{"compound": "Ni3Pd", "space_group": "Cmmm", "system": "at 8 GPa", "method": "GGA-PBE", "longest distance from Ni to its first shell of neighbours [Å]": 3.082, "change in volume [%]": -4.025}
{"compound": "IrPt2NiSi4", "space_group": "No. 6", "system": "-1.5% (100) biaxial strain", "method": "LDA", "longest distance from Ni to its first shell of neighbours [Å]": 2.795, "strain normal to the (100) plane [%]": 1.449}
{"compound": "RuNiSi2", "space_group": "P21", "system": "-1.2% biaxial strain in the (001) plane", "method": "GGA-PBEsol", "longest distance from Ni to its first shell of neighbours [Å]": 2.848, "strain normal to the (001) plane [%]": 1.171}
{"compound": "PtNi2", "space_group": "No. 10", "system": "+1.5% (001) biaxial strain", "method": "GGA-PBEsol", "longest distance from Ni to its first shell of neighbours [Å]": 2.743, "strain normal to the (001) plane [%]": -1.053}
{"compound": "Zr2PtNi", "space_group": "Amm2", "method": "GGA-PBEsol", "longest distance from Ni to its first shell of neighbours [Å]": 2.900}
{"compound": "Co2Ni3Si10", "space_group": "No. 12", "system": "+1% (001) biaxial strain", "method": "GGA-PBE", "longest distance from Ni to its first shell of neighbours [Å]": 2.387, "strain normal to the (001) plane [%]": -0.894}
{"compound": "Fe2Co3Ni3", "space_group": "No. 47", "system": "+3% (001) biaxial strain", "method": "GGA-PBE", "longest distance from Ni to its first shell of neighbours [Å]": 2.572, "strain normal to the (001) plane [%]": -3.398}
{"compound": "orthorhombic NiGe", "system": "[010] axis strained uniaxially by +2%", "method": "GGA-PBE", "longest distance from Ni to its first shell of neighbours [Å]": 2.840, "mean transverse strain [%]": -0.731}
{"compound": "Ni3Cu3Sn2", "space_group": "No. 25", "method": "GGA-PBEsol", "longest distance from Ni to its first shell of neighbours [Å]": 2.773}
{"compound": "FeCoNi", "space_group": "Amm2", "system": "-1.5% biaxial strain in the (001) plane", "method": "GGA-PBEsol", "longest distance from Ni to its first shell of neighbours [Å]": 2.541, "strain normal to the (001) plane [%]": 1.540}
{"compound": "KNaNiF4", "space_group": "No. 42", "system": "at 7.5 gigapascals", "method": "GGA-PBE", "longest distance from Ni to its first shell of neighbours [Å]": 2.036, "change in volume [%]": -10.49}
{"compound": "orthorhombic Ni2Ge", "system": "-0.75% (001) biaxial strain", "method": "GGA-PBE", "longest distance from Ni to its first shell of neighbours [Å]": 2.785, "strain normal to the (001) plane [%]": 0.776}
{"compound": "Ni3Al4", "space_group": "No. 12", "system": "+2.4% (100) biaxial strain", "method": "GGA-PBEsol", "longest distance from Ni to its first shell of neighbours [Å]": 2.517, "strain normal to the (100) plane [%]": -3.980}
{"compound": "CoNiF4", "space_group": "No. 14", "system": "[010] axis strained uniaxially by -1.5%", "method": "GGA-PBEsol", "longest distance from Ni to its first shell of neighbours [Å]": 1.999, "mean transverse strain [%]": 0.619}
{"compound": "Ni3Ag3Sn2", "space_group": "No. 25", "system": "[001] axis strained uniaxially by -1.6%", "method": "GGA-PBE", "longest distance from Ni to its first shell of neighbours [Å]": 3.155, "mean transverse strain [%]": 0.577}
{"compound": "Ni3Zn3Ge2", "space_group": "Pm", "system": "+0.5% biaxial strain in the (001) plane", "method": "GGA-PBEsol", "longest distance from Ni to its first shell of neighbours [Å]": 2.744, "strain normal to the (001) plane [%]": -0.629}
{"compound": "Co2PtNi", "space_group": "No. 65", "system": "[001] axis strained uniaxially by -1.5%", "method": "GGA-PBEsol", "longest distance from Ni to its first shell of neighbours [Å]": 2.554, "mean transverse strain [%]": 0.382}
{"compound": "ordered NiGe0.5Si0.5", "space_group": "No. 31", "method": "GGA-PBEsol", "longest distance from Ni to its first shell of neighbours [Å]": 2.826}
{"compound": "ordered CoNiAs1.5P0.5", "space_group": "No. 25", "system": "at 10 gigapascals", "method": "GGA-PBEsol", "longest distance from Ni to its first shell of neighbours [Å]": 2.480, "change in volume [%]": -4.921}
{"compound": "NiFe", "space_group": "C2/m", "system": "-0.8% uniaxial strain along [001]", "method": "GGA-PBE", "longest distance from Ni to its first shell of neighbours [Å]": 2.587, "mean transverse strain [%]": 0.237}
{"compound": "Mn2PtNi5", "space_group": "Cmmm", "system": "+1% uniaxial strain along [100]", "method": "GGA-PBEsol", "longest distance from Ni to its first shell of neighbours [Å]": 2.626, "mean transverse strain [%]": -0.357}
{"compound": "Ni2AuSn", "space_group": "Cmcm", "system": "-1.2% biaxial strain in the (001) plane", "method": "GGA-PBEsol", "longest distance from Ni to its first shell of neighbours [Å]": 2.829, "strain normal to the (001) plane [%]": 1.244}
{"compound": "La3Ni4Si4", "space_group": "Immm", "system": "+1% biaxial strain in the (001) plane", "method": "GGA-PBEsol", "longest distance from Ni to its first shell of neighbours [Å]": 2.362, "strain normal to the (001) plane [%]": -0.960}
{"compound": "Ag2Cu3NiSn2", "space_group": "Amm2", "system": "-1% biaxial strain in the (001) plane", "method": "GGA-PBEsol", "longest distance from Ni to its first shell of neighbours [Å]": 3.009, "strain normal to the (001) plane [%]": 1.354}
{"compound": "CaHfNi4Si4", "space_group": "No. 12", "system": "[100] axis strained uniaxially by -1%", "method": "GGA-PBEsol", "longest distance from Ni to its first shell of neighbours [Å]": 2.320, "mean transverse strain [%]": 0.384}
{"compound": "Pt2Mo-type VNi2", "space_group": "Immm", "system": "at 3 GPa", "method": "GGA-PBE", "longest distance from Ni to its first shell of neighbours [Å]": 2.543, "change in volume [%]": -1.384}
{"compound": "Co3NiSi8", "space_group": "Cmmm", "system": "at 4 GPa", "method": "GGA-PBE", "longest distance from Ni to its first shell of neighbours [Å]": 2.336, "change in volume [%]": -2.159}
{"compound": "TiNiGe2", "space_group": "No. 31", "system": "-0.75% (001) biaxial strain", "method": "r²SCAN", "longest distance from Ni to its first shell of neighbours [Å]": 2.729, "strain normal to the (001) plane [%]": 0.454}
{"compound": "NiPt3Pd2Au2", "space_group": "Fmm2", "system": "+2.25% biaxial strain in the (010) plane", "method": "GGA-PBE", "longest distance from Ni to its first shell of neighbours [Å]": 2.957, "strain normal to the (010) plane [%]": -2.139}
{"compound": "Ni6GaBi", "space_group": "No. 25", "system": "+1.5% (010) biaxial strain", "method": "GGA-PBE", "longest distance from Ni to its first shell of neighbours [Å]": 2.856, "strain normal to the (010) plane [%]": -1.485}
{"compound": "Fe6Co5Ni", "space_group": "No. 65", "system": "+2% (100) biaxial strain", "method": "GGA-PBE", "longest distance from Ni to its first shell of neighbours [Å]": 2.486, "strain normal to the (100) plane [%]": -2.445}
{"compound": "CoNi3Ge2Si2", "space_group": "No. 6", "system": "+2.25% (001) biaxial strain", "method": "GGA-PBEsol", "longest distance from Ni to its first shell of neighbours [Å]": 2.936, "strain normal to the (001) plane [%]": -2.224}